Crystal & Space group & System & Method & Result \\
\hline
LaIrIn4 & #51 & - & r²SCAN & density of states within about 0.4 eV of the Fermi energy 0.387 states/eV per atom \\
FePdNi & #107 & neutral V_Fe, 27-atom cell & r2SCAN+rVV10 & density of states within about 0.4 eV of the Fermi energy 0.715 states/eV per atom; degree of spin polarisation around EF -57.04 %; net spin magnetic moment per cell 34.36 μ_B; maximum local spin moment 3.289 μ_B \\
iron monoboride & #63 & Sb_Fe, 1 in 12 & N12 & density of states within about 0.4 eV of the Fermi energy 0.796 states/eV per atom; degree of spin polarisation around EF -42.97 %; net spin magnetic moment per cell 12.62 μ_B; maximum local spin moment 1.410 μ_B \\
V8AlGa3 & #71 & - & GGA-PBEsol & density of states within about 0.4 eV of the Fermi energy 0.944 states/eV per atom; energy of mixing ΔE_mix (reference states: V2Ga and V2Al, both in space group I4/mmm) 1.193 meV/atom \\